We ran scalar-relativistic r2SCAN on an isolated neutral Ta–Pb atom pair (lowest electronic state found, relative to the separated-atom limit) (remark: not checked against measurements; lacks spin-orbit coupling, which matters here) and found that its two-body interaction energy at 1.2 Å separation is 143.9 eV, its two-body interaction energy at 1.3 Å separation is 94.95 eV, its two-body interaction energy at 1.4 Å separation is 62.81 eV, its two-body interaction energy at 1.5 Å separation is 41.48 eV, its two-body interaction energy at 1.6 Å separation is 27.24 eV and its two-body interaction energy at 1.8 Å separation is 10.89 eV.